DFT results

| formula | symmetry | functional | result |
|---|---|---|---|
| orthorhombic CaCu4Ga | Cmmm, orthorhombic | r2SCAN meta-GGA | interband ε2 at 0.5 eV 54; interband ε2 at 0.75 eV 38; interband ε2 at 1 eV 17; interband ε2 at 1.25 eV 14; interband ε2 at 1.5 eV 12; interband ε2 at 2 eV 6.5 |
| monoclinic C6H2NF5 | Cc, monoclinic | r2SCAN+rVV10 | me* (DOS) 0.64 mₑ; effective DOS Nc (T = 300 K) 1.3e+19 per cm³; energy of the next conduction band above the lowest one 1.19 eV; mh* 6.8 mₑ; m*_DOS,h 11 mₑ; NV (300 K) 9.4e+20 per cm³ |